Simulation summary

crystal, symmetry, system, method, remark, result
hexagonal ZrAgSn, P63mc, -, GGA-PBEsol, -, N(E) within ~0.2 eV of EF 0.356 states/eV per atom; isotropic shear modulus μ (Hill approximation) 53.98 GPa; E_Hill 139.5 GPa; C11 200.9 GPa; C12 94.52 GPa; C13 72.42 GPa
monoclinic MoFe5, C2/m, in the unit cell of MoCr5, GGA-PBEsol, -, computed energy band gap 0.0 eV
tetragonal TaAgCo2, P4/mmm, in the unit cell of TaAgAl2, HSE, -, computed energy band gap 0.0 eV
rhombohedral Sc4Y3N7, R3m, -, GGA-PBEsol, -, volume 12 A^3/atom
monoclinic ordered ZnSiP0.5Sb1.5, C2, -, LAK, -, average electron effective mass 0.21 m0
monoclinic ScBiO3, Cc, -, HSE, -, computed Eg (direct) 4.171 eV
trigonal ordered Cd0.5Zn0.5S, P3m1, -, r²SCAN, without LO-TO splitting, ω_max(Γ) 338 cm-1
tetragonal KLiZnS2, I-4m2, -, HSE, -, computed energy band gap 3.6 eV